First-principles data

## trigonal Cs1 Rh2 Ru4 Sb6 Ta4 Ti1 [P-3m1]
optB86b-vdW results
E_form: -0.41 eV per atom

## cubic Cl4 Hg1 Li2 [Fd-3m]
HSE06 hybrid DFT results
position of the strongest Raman peak above 50 cm⁻¹ (HSE06): 279 1/cm
HSE06 Raman efficiency of the most intense line above 50 cm⁻¹: 353.2 10⁻⁹ per cm and steradian
total Raman scattering efficiency above 50 cm⁻¹ (HSE06, LO modes excluded): 768.0 10⁻⁹ per cm and steradian
integrated intensity of the strongest Raman mode normalized to the total spectral area, calculated with HSE06: 46 %
maximum phonon frequency ω_max at Γ (HSE06, no NAC): 331 1/cm

## hexagonal Pt4 Re3 [P63/m]
r2SCAN meta-GGA results
shear elastic modulus: 134 GPa
Young's modulus (Y): 352 GPa

## orthorhombic Pb1 Pt2 Sb1 [Pmmn]
r2SCAN meta-GGA results
E_form: -0.39 eV per atom

## Ti2CO [I41/amd]
r2SCAN meta-GGA results
shear elastic modulus: 169 GPa
Young's modulus (Y): 409 GPa

## rhombohedral Se1 Sr2 Te1 (10-14) surface [R-3m]
r2SCAN meta-GGA results
γ_surf: 0.36 J/m²

## monoclinic As2 O7 W1 [C2]
r2SCAN+U results
cell volume per atom: 14.2 Å³/atom

## Mg4Ag11Be [Pm-3m]
r2SCAN meta-GGA results
B_0: 89 GPa

## monoclinic Be1 Mg2 Te4 Zn1 [Pm]
HSE06 hybrid DFT results
calculated bandgap energy: 1.67 eV

## CuMgZnTe3 [C2/m]
r2SCAN+rVV10 results
E_form: -0.45 eV per atom

## hexagonal B4 Hf3 In1 [P-6m2]
r2SCAN meta-GGA results
magnetic moment per atom: 0.00 μ_B/atom

## monoclinic B12 C2 Si1 [Cm]
HSE06 hybrid DFT results
calculated bandgap energy: 3.27 eV

## tetragonal Hg3 Se4 Zn1 [I-42m]
HSE06 hybrid DFT results
calculated bandgap energy: 0.35 eV

## Na2TlInS4 [P2/m]
r2SCAN meta-GGA results
B_0: 49 GPa

## triclinic H2 Mg2 O12 Rh1 Sb3 [P-1]
DFT (PBEsol) results
B_0: 79 GPa

## orthorhombic Cs2 S2 [Immm]
r2SCAN+rVV10 results
density ρ: 3.30 g/cm^3
E_hull (compound itself excluded from the hull): 12 meV/atom
energy of cohesion: 3.08 eV per atom
experimental value: density = 3.83 g/cm³